Calculated properties

When 6H-Ba3CaRu2O9 is calculated with r²SCAN, the θCW is -403 K.

We ran r2SCAN+U on MgIn2CrF6 in I4/mmm, no. 139 and found that its θCW is 0.38 K.

We ran r²SCAN on CaTiIrO6 in P-31c and found that its θCW is -218 K.

When Na2NiNpO6 in I4/mmm is calculated with r2SCAN+U, the θCW is 30 K.